DFT results

Crystal; Space group; System; Functional; Remark; Result
Sr4SeTe3; Cmmm; on the lattice of Ca4SeTe3; GGA-PBEsol; -; calculated E_gap 1.07 eV
Ag6Cu; R-3; -; GGA-PBEsol; without LO-TO splitting; maximum zone-center phonon frequency (no LO-TO splitting) 177 cm^-1
C₅H₄P₂O₃Te₂; P-1, triclinic; -; LDA; -; calculated Eg^dir 0.653 eV
NiBiNO; P4/nmm; at 12 GPa; PET-OMat-S (machine-learned potential); -; average volume per atom 12.4 Å^3/atom